Simulation summary

Formula; Space group; Theory; Calculated smallest direct gap [eV]
AuRbI3; C2/m; MS2; 0.73